Q: What does r²SCAN give for AlMnRu2 (P4/mmm)?
A: The compression modulus is 217 GPa.